Computed values

crystal; symmetry; system; theory; remark; substitution energy [eV]
arsenic monosulfide; No. 19; Se_{S} (site 1 of 2), 1 in 16; TM; doubtful: it includes the strain energy of another functional's geometry; 0.17
CrPt5; No. 38; Mn_{Cr}, 1 in 6; r2SCAN meta-GGA; doubtful; -0.74
HfZrTaS6; -; Br_{S} (next to 1 Hf and 2 Zr) in a sheet, 1 in 18; BEEF-vdW; -; 0.01
Ga6NP2As3; No. 6; Al_{Ga} (site 6 of 6), 1 in 12; DFT (PBEsol); -; -0.25
SrCuO2; Cmcm; Lu substituting for Sr, 1 in 8; r2SCAN meta-GGA; -; -1.34
SrTa4O11; No. 182; Pb_{Ta} (site 2 of 2), 1 in 8; HSE06 hybrid DFT; doubtful: it includes the strain energy of another functional's geometry; 10.36
β-strontium orthosilicate; -; Ga_{Si}, 1 in 4; optPBE-vdW; doubtful: it includes the strain energy of another functional's geometry; 5.67
MgLa2Zn4In3; No. 21; Ag_{In} (4-fold site), 1 in 9; PET-MAD-S 1.6 (machine-learned potential); -; 0.79
HfGeSi2O8; No. 35; N_{O} (next to 1 Ge, 1 Hf and 1 Si), 1 in 16; SevenNet-l3i5+D3(BJ) (machine-learned potential); -; 4.68
γ-magnesium orthosilicate; -; Hf_{Mg}, 1 in 8; PET-OMat-S+D3(BJ) (machine-learned potential); -; 2.83
Ge7S2Se2Te3; No. 8; Sb_{Ge} (site 6 of 7), 1 in 28; N12; doubtful: it includes the strain energy of another functional's geometry; 0.75
potassium tritelluride; No. 62; Se_{Te} (6-fold site), 1 in 24; MS1; doubtful: it includes the strain energy of another functional's geometry; 0.03
MgCo6P4; No. 187; S_{P} (9-fold site), 1 in 12; r²SCAN+SOC; doubtful: it includes the strain energy of another functional's geometry; 1.43
Ni3In; No. 194; Y_{In}, 1 in 6; PET-OMat-S (machine-learned potential); -; -0.70
TaPd; No. 129; Al_{Pd}, 1 in 16; r2SCAN meta-GGA; -; 0.48
TiTa3Co8; No. 115; vanadium at the Ta position (next to 12 Co and 4 Ta), 1 in 6; r2SCAN meta-GGA; -; -0.04
β-MoB2; R-3m; Se substituting for B (site 1 of 2), 1 in 16; PET-OMAD-S (machine-learned potential); -; 3.16
kesterite CZTSe; No. 82; S_{Se}, 1 in 20; r2SCAN meta-GGA; -; -0.20
Y8Ge5Te; No. 82; Ni_{Ge} (site 1 of 2), 1 in 10; DFT (PBEsol); -; 1.80
La3Ru; No. 62; Fe_{Ru}, 1 in 8; DFT (PBEsol); -; 0.90
Y3Cu2Ga9; No. 12; Al_{Ga} (6-fold site), 1 in 18; HSE06 hybrid DFT; doubtful: the cells may differ in a second way, such as a distortion that only some of them made, so their differences needn't come from the stated change; 0.00
Mn6IrCo; No. 187; Zn_{Co}, 1 in 6; HSE06 hybrid DFT; -; -1.03
MgLa2Pd3As4; No. 115; Cd_{Mg}, 1 in 4; r2SCAN meta-GGA; -; 0.99
KZn2BO3Br2; R32; As substituting for O, 1 in 12; MACE-MPA-0 (machine-learned potential); -; 5.44